{"formula": "SrB6 (strontium hexaboride)", "sg": "Pm-3m", "case": "(110) face, 14.8 Å thick", "expt.": "SrB6 (Pm-3m): work function 2.67 eV (thermionic emitter)", "xc": "HSE06 hybrid DFT", "work function [eV]": 5.0}
{"formula": "PdAg2O2", "sg": "Immm", "case": "(100) face, 9.2 Å thick", "xc": "DFT (PBE)", "work function [eV]": 4.8}
{"formula": "Sb2SeTe2", "case": "P incorporated on the Se sublattice (6-fold site) in a sheet, 1 in every 4 substituted", "xc": "DFT-LDA", "remark": "doubtful", "work function [eV]": 5.3}
{"formula": "NiCoBr4", "sg": "C2/m", "case": "freestanding sheet, 1L", "xc": "rev-vdW-DF2", "work function [eV]": 6.1}
{"formula": "HfZrS3Te", "case": "neutral Zr vacancy in a sheet, 36-atom cell", "xc": "DFT (PBEsol)", "remark": "doubtful", "work function [eV]": 5.7}
{"formula": "ordered Ga0.2Al0.8N", "sg": "C2/m", "case": "(100) face, 16.8 Å thick", "xc": "DFT (PBE)", "work function [eV]": 5.1}
{"formula": "WNb", "sg": "Cmme", "case": "(010) face, 6.9 Å thick", "xc": "DFT (PBE)", "work function [eV]": 4.7}
{"formula": "WMo", "sg": "Cmme", "case": "(010) surface, 6.7 Å film", "xc": "DFT (PBEsol)", "work function [eV]": 4.9}